When a neutral As interstitial (Asᵢ) in UNiAs₂ in P4/nmm (32-atom supercell) is calculated with N12, the density of states within about 0.4 eV of the Fermi level is 1.444 states/eV per atom, the net spin moment of the cell is 0.020 μB and the largest spin moment on one atom is 1.829 μB.

We ran hybrid DFT (HSE06) on the neutral B interstitial (Bᵢ) in TiCu₂Ge in P4/mmm (32-atom supercell) and found that its density of states within about 0.4 eV of the Fermi level is 0.330 states/eV per atom.

We ran DFT (r2SCAN) on a Nb-on-Sc substitution (Nb_Sc) in ScTiCo₂ in P4/mmm (1 out of 8) (remark: doubtful) and found that its density of states within about 0.4 eV of the Fermi level is 0.442 states/eV per atom, its spin polarisation near the Fermi level is 61.64 %, its net spin moment of the cell is 10.54 μB and its largest spin moment on one atom is 1.319 μB.

When a Cu-on-Zn substitution (Cu_Zn) in Ni₃ZnC in Pm-3m (1 out of 8) is calculated with DFT-PBEsol, the density of states within about 0.4 eV of the Fermi level is 0.700 states/eV per atom.

We ran hybrid DFT (HSE06) on a neutral Cu antisite on the Al site (Cu_Al) (site 3 of 4) in CuAl₇ in P4/mmm (32-atom supercell) and found that its density of states within about 0.4 eV of the Fermi level is 0.321 states/eV per atom.

When MgPd4Zn3 in P4/mmm is calculated with DFT-PBEsol, the density of states within about 0.4 eV of the Fermi level is 0.234 states/eV per atom.

We ran DFT-PBEsol on Ti substituting for Al (site 1 of 2) in D022 TaAl3 in I4/mmm (3.7% Ti) and found that its density of states within about 0.4 eV of the Fermi level is 0.259 states/eV per atom.

We ran HSE12s on Ta₃AlB₈ in P6/mmm and found that its density of states within about 0.4 eV of the Fermi level is 0.219 states/eV per atom.

We ran DFT (r2SCAN) on BaCoGe in P4/nmm (remark: doubtful: the cells may be in different spin or electronic states, so their differences needn't come from the stated change) and found that its density of states within about 0.4 eV of the Fermi level is 0.687 states/eV per atom.

We ran optB88-vdW on a neutral Si antisite on the Ge site (Si_Ge) in YIr₆Ge₃Si in P-6m2 (33-atom supercell) and found that its density of states within about 0.4 eV of the Fermi level is 0.362 states/eV per atom.

We ran DFT (r2SCAN) on a neutral B interstitial in Ca2Rh3As in R-3m (24-atom cell) and found that its density of states within about 0.4 eV of the Fermi level is 0.452 states/eV per atom.

We ran DFT (LDA) on Zr substituting for Al (site 2 of 2) in D022 VAl3 in I4/mmm (16.7% Zr) and found that its density of states within about 0.4 eV of the Fermi level is 0.645 states/eV per atom.